Q: What does r²SCAN give for TiFe5Al4 (space group P4/mmm)?
A: The formation energy is -0.2 eV per atom.

Q: What does r²SCAN give for MgAg5In2 (space group I4/mmm)?
A: The formation energy is -0.1 eV per atom.